Task: estimate the r2SCAN molecular dynamics result for the recoil ejection of Ru from the surface of pristine Ru(0001) (primary knock-on atom: outermost Ru with 9 Ru–Ru bonds to the surface, 8.643 eV along the outward normal, 0.76 nm² simulation cell, 0 K, one trajectory).
Answer: magnetic moment within the Ru's atomic spheres (at 14.32 fs) 1.58 μB, magnetic moment within the Ru's atomic spheres (at 26.45 fs) 2.35 μB, magnetic moment within the Ru's atomic spheres (at 42.33 fs) 2.75 μB, magnetic moment within the Ru's atomic spheres (at 60.51 fs) 2.91 μB, magnetic moment within the Ru's atomic spheres (at 78.39 fs) 2.99 μB and magnetic moment within the Ru's atomic spheres (at 104.54 fs) 3.06 μB

Q: What does transition-state theory on r2SCAN-D4//PBE0-D3(BJ) with Lindemann falloff give for the gas-phase reaction BH2OCH(CH2N(CH3)2)(CH3) → CH3N(CH3)CH2CHCH2 + BH2OH (remark: the same calculation in ωB97M-V missed its lab check on main-group rates)?
A: The log10 of the rate constant in s⁻¹ (300 °C, in 100 Pa of N2) is -9.3.

Task: estimate the RPBE//rev-vdW-DF2 result for the bond scission of adsorbed CH2C(O)CHCC that gives CCCHCO* and CH2* on the Si-terminated (111) surface of CoSi2.
Answer: activation barrier from the adsorbed reactant 1.27 eV

Q: What does r2SCAN+rVV10//rev-vdW-DF2 give for SiH3Cl adsorbed on Ni/Si-terminated NiSi(010) (axes b < a < c) (remark: the same calculation in rev-vdW-DF2 missed its lab check; some starts fell apart, so it may be short-lived)?
A: The adsorption energy (negative if bound) is -1.14 eV and the formation energy (against SiH4(g), HCl(g) and H2(g)) is -1.93 eV.

Q: What does transition-state theory on r2SCAN+rVV10 give for the reaction [C4H9O]* + Ru(tmm)(CO)3 → [C4H9O]Ru(tmm)(CO)2* + CO (Ru(tmm)(CO)3 = tricarbonyl(trimethylenemethane)ruthenium) at a full inhibitor layer of butanal (bound by butanal + H* → C4H9O*; 3.0 per nm²), less one molecule per cell, on hydroxylated monoclinic ZrO2(-111) facet bearing 4.5 bridging OH groups per square nanometer (lateral cell area 1.33 nm², under 10 Pa of gas) (remark: not checked against measurements; an unconfirmed saddle; the separated products may be too high; with estimated vibrations)?
A: The log10 of the net rate per site in s⁻¹, ignoring competing reactions (150 °C) is -14.1, the log10 of the net rate per site in s⁻¹, ignoring competing reactions (250 °C) is -11.7 and the log10 of the net rate per site in s⁻¹, ignoring competing reactions (350 °C) is -10.0.

Q: What does LC-ωPBE-D3(BJ)/SMD//B3LYP-D4 give for the aqueous cleavage of the Si-Si bond of Si(OH)3-SiH3 (a cluster model of silicon) by HF with HCl (3 further explicit waters, etchant at 1 mol/L, its parts already together, associative path) (remark: this method missed its lab check)?
A: The Gibbs energy of the reactant complex relative to the separated reactants (25 °C) is 18.8 kJ/mol, the Gibbs energy of the first transition state relative to the separated reactants (Si-F forms and H transfer, 25 °C) is 68.5 kJ/mol, the Gibbs energy of the intermediate relative to the separated reactants (adduct, 25 °C) is 48.4 kJ/mol, the Gibbs energy of the second transition state relative to the separated reactants (Si-Si breaks and 2 H transfers, 25 °C) is 114.6 kJ/mol and the Gibbs energy of the product complex relative to the separated reactants (25 °C) is -103.8 kJ/mol.

Task: estimate the BEEF-vdW on rev-vdW-DF2 geometries result for an ordered monolayer of the thiol C12H26S (R-SH → RS* + H*, R = dodecyl, H* on a surface anion) on pristine anatase TiO2(101) (surface density 5.17 molecules per nm², 2 in each cell) (remark: not checked against measurements; protons moved, so the layer isn't quite the equation's product).
Answer: reaction energy per molecule (from the uncoated surface and the gas, negative if favourable) -0.95 eV

Q: What does r2SCAN+rVV10 give for AlMe2Cl adsorbed on a free monolayer of WS2 (adsorbed as the whole molecule, 0.72 per square nanometre) (remark: not checked against measurements; counts from the monomer, though the vapour can be largely dimers)?
A: The adsorption energy (negative if bound) is -0.55 eV.

Task: estimate the HSE06 on r2SCAN+rVV10 geometries result for P21/c ZrO2 co-doped with 12.5% Al and 6.25% Ge on the cation sublattice, charge-compensated by vacancies on 3.12% of O sites (zero stress, one Zr26Al4Ge2O62 special quasirandom structure (SQS)) (remark: not checked against measurements).
Answer: calculated band gap (counting any defect levels) 5.01 eV

Task: estimate the r2SCAN+rVV10 result for Li-In co-doped wurtzite ZnO with 4.17% Li and 4.17% In on the cation sites (zero stress, one Zn44Li2In2O48 special quasirandom structure (SQS)) (remark: not checked against measurements).
Answer: longitudinal sound speed along c at open circuit 6.30 km/s

Task: estimate the RPBE ΔSCF on r2SCAN+rVV10 geometries result for a Ga atom (bonded to 3 C, and to O of the surface) of intact adsorbed GaMe3 on TiN(111), with a full layer of O in the places of the next N, and H on one O in three (coverage 1.08 per nm²) (remark: its lab check passed, but had no case like this; an idealized termination; its calibration, in a metal, may not carry over; the hole is probably overscreened in this small cell).
Answer: core-level Ga 2p3/2 binding energy (from the Fermi level, calibrated to one measured line) 1116.69 eV

Task: estimate the DFT-LDA result for wurtzite-structure GaN with 4.17% of its cation sites occupied by Sc (zero stress, one Ga46Sc2N48 special quasirandom structure (SQS)) (remark: not checked against measurements).
Answer: longitudinal sound speed along c at open circuit 7.98 km/s

Task: estimate the hybrid DFT (HSE06) result for Si on Al's site next to a vacancy of O in α-Al2O3 [R-3c] (charge -2, spin 1/2, about C1 symmetry, nucleus: Al with 5 O at 1.88 to 2.06 Å, 2.29 Å from the atom with the most spin) (remark: the isotropic part lacks core polarization).
Answer: isotropic ²⁷Al hyperfine coupling a 23.1 MHz and axial ²⁷Al hyperfine coupling b (A∥ = a + 2b) 3.71 MHz

Q: What does rev-vdW-DF2 give for the (101) molybdenum disilicide surface [I4/mmm] (outer planes as cut: Mo/Si/Si/Mo at depths of 0.0/1.0/2.0/3.0 Å, axes: 3.2 × 3.2 × 7.9 Å) (remark: not checked against measurements)?
A: The surface energy (at mid-range chemical potentials) is 3.87 J/m², the surface energy (Si-poor limit) is 3.56 J/m² and the surface energy (Si-rich limit) is 4.19 J/m².

Task: estimate the hybrid DFT (HSE06) result for monoclinic Hf0.5Zr0.5O2, space group P21/c, doped with neodymium (12.5% of cation sites) and containing 3.12% compensating oxygen vacancies (zero stress, one Hf14Zr14Nd4O62 special quasirandom structure (SQS)) (remark: not checked against measurements).
Answer: shortest edge of the pseudocubic cell 5.202 Å, middle edge of the pseudocubic cell 5.236 Å and longest edge of the pseudocubic cell 5.354 Å

Task: estimate the r2SCAN on HSE06 geometries result for N_O-Ge_In in bixbyite indium sesquioxide (charge +3, spin 1/2, on the In site with 6 O at a mean 2.19 Å, about C1 symmetry, nucleus: Ge with 4 O at 1.84 to 1.93 Å and 1 N at 1.87 Å, part of the defect, 1.87 Å from the atom with the most spin).
Answer: quadrupole coupling eQVzz/h of ⁷³Ge -16.2 MHz and net spin on the atom (in its Voronoi cell) -0.005 electrons

Q: What does r2SCAN ΔSCF on r2SCAN+rVV10 geometries give for a surface Ru atom (bonded to H, 6 Al and 4 Ru; level with the adsorbate-free surface's top heavy atom; one of 2 alike) beside reacted HBr (split into Br (on Al and Ru) and H (on Ru)) on bare RuAl(110) surface (surface concentration Γ = 1.00 nm⁻²) (remark: its lab check passed, but had no case like this; its calibration, in a metal, may not carry over; other products may be lower)?
A: The core-level Ru 3d5/2 binding energy (from the Fermi level, calibrated to one measured line) is 278.62 eV.

Q: What does DFT (r2SCAN) give for an O vacancy in amorphous In-Zn oxide (In:Zn = 2:1) (168-atom sample no. 1) (remark: a learned potential made the glass; not checked against measurements)?
A: The long-range migration barrier from the deepest site (charge +2) is 0.85 eV.

Q: What does ωB97X-D3(BJ) give for gaseous 1,3-C4F6⁺ (doublet, cation of: hexafluoro-1,3-butadiene)?
A: The zero-point energy is 1.108 eV.

Task: estimate the DFT (r2SCAN) result for Ti substituting for Si at the coincidence interface of C54 TiSi2(001) with Ru(0001) (substituting on the most open Si site, one antisite atom per 0.79 nm², matched at 1:3 surface cells, rotated by 29.9°, Ru strained by 2% and 1.4%, with a the shortest axis and c the longest) (remark: not checked against measurements; an idealized interface, with no sites tried inside the Ru).
Answer: segregation energy from a substitutional site in bulk TiSi2 (negative if bound) -0.23 eV

Task: estimate the harmonic transition-state theory on RPBE//rev-vdW-DF2 result for the dissociation of CH2CCH2* into CH2CCH* and H* on N-terminated ε-TaN(10-11).
Answer: log10 of the forward rate constant in s⁻¹ (200 °C) 9.2, log10 of the forward rate constant in s⁻¹ (300 °C) 9.9, log10 of the forward rate constant in s⁻¹ (400 °C) 10.4, log10 of the backward rate constant in s⁻¹ (300 °C, per site at unit coverages) 2.8 and log10 of the reaction probability per collision from the gas (300 °C) 0.0

Task: estimate the rev-vdW-DF2//r2SCAN+rVV10 result for the reaction O-H* + HfCp(NMe2)3 → O-Hf(C5H5)(NMe2)2* + HNMe2 (HfCp(NMe2)3 = (cyclopentadienyl)tris(dimethylamido)hafnium) at a full inhibitor layer of 1,2,4-triazole (bound by triazole + OH* → C2H2N3* + H2O; 3.4 per nm²) on amorphous SiO2 with 4.1 OH/nm² (1.45 nm² supercell) (remark: not checked against measurements; from a constrained structure, not a true saddle; one patch of a glass that a learned potential made; the slab has a lower form).
Answer: transition-state energy (relative to the separated reactants) 0.87 eV, activation barrier (from the adsorbed state) 1.66 eV and shift of the transition-state energy by the inhibitor (inhibited less uninhibited surface, each at its best site) 2.34 eV

Q: What does PBEsol ΔSCF on r2SCAN+rVV10 geometries give for a surface Si atom (bonded to 3 Si, and to O and Ru of the adsorbate; 1.2 Å below the adsorbate-free surface's top heavy atom) beside reacted RuO4 (split into O2Ru (on Si) and 2 × O (on Si)) on silicon (100) surface in the 2×1 reconstruction with one hydrogen atom bonded to each dimer atom (surface concentration Γ = 0.85 nm⁻²) (remark: its lab check passed, but had no case like this; other products may be lower)?
A: The core-level Si 2p3/2 binding energy (from the vacuum level of the adsorbate-free surface, calibrated to one measured line) is 104.84 eV and the core-level Si 2p3/2 binding-energy shift (relative to the substrate's own line) is 0.85 eV.

Task: estimate the B3LYP-D4/C-PCM result for the intermediate in the aqueous cleavage of the B-F bond of [B(OH)F2-F]⁻ by water (3 further explicit waters, in pure water, dissociative path; at this point: with the bond broken and nothing in its place).
Answer: B-F distance (bond to the leaving group) 3.291 Å